Calculated properties

SiO$_2$ on biaxially strained Si$_{0.75}$Ge$_{0.25}$(001) (in-plane lattice constant of Si), Si dangling bond (backed by two Si and one Ge, a model of the Pb1 centre) near the interface, 1.0 Å into the Si0.75Ge0.25 from interface 1, total charge 0, reaction: Si• + H2S → Si-SH + H | DFT-r2SCAN (remark: one path at one site in one model; an end point may not be fully relaxed; not checked against measurements) | energy of the initial state relative to the neutral dangling bond alone and H2S in the gas: 0.05 eV | energy of the transition state relative to the neutral dangling bond alone and H2S in the gas: 1.78 eV